We ran GFN1-xTB (tight binding) on the neutral point defect V_Se (site 1 of 5) in monoclinic NbS3Se5W3 [No. 6] (24-atom cell) (remark: doubtful: the average over energy may be far from the value at the Fermi level itself, and can even change the other way) and found that its DOS within ~0.4 eV of E_F is 0.194 states/eV per atom. When the monoclinic AgO8Pd4 (110) surface [No. 12] (5.2 Å film) is calculated with r²SCAN, the E_surf is 1.09 J m⁻². Experimentally, undoped Sb2S3 (antimonite, Pnma) has a band gap of 1.7 eV. We ran r2SCAN+D3(BJ) on Ca substituting for Sb (3-fold site) in stibnite Sb2S3 [Pnma] (1 in 16) and found that its calculated largest gap near E_F is 1.369 eV and its calculated energy gap between occupied and unoccupied states is 0.000 eV. When the point defect N_O in hexagonal LaO3Y [No. 191] (1 in 18) is calculated with GGA-PBEsol, the M_tot per cell is 1 μB and the maximum site-projected spin moment is 0.694 μB.